Calculated properties

According to PET-MAD-S 1.6 (machine-learned potential), Nb6GaSn (Pm-3, cubic) has an energy of formation of -0.23 eV/atom.
According to PBEsol, Ir3Ni3Cd2 (Pmmm, orthorhombic) has a net moment of 0.03 μB/atom.